Computed values

amorphous SiO2 with 4.1 OH per nm², reaction [C2H3O2]* + Mo(CO)6 → [C2H3O2]Mo(CO)5* + CO at a full inhibitor layer of acetic acid (bound by AcOH + OH* → C2H3O2* + H2O; 3.4 per nm²), less one molecule per cell,, 1.45 nm² cell by optB88-vdW//r2SCAN+rVV10 (remark: not checked against measurements; one patch of a glass that a learned potential made; the slab has a lower form) -> ΔETS (vs. separated reactants) 0.66 eV, barrier height measured from the adsorbed state 1.43 eV, energy of the adsorbed products relative to the separated reactants 0.05 eV, energy of the separated products relative to the separated reactants 0.31 eV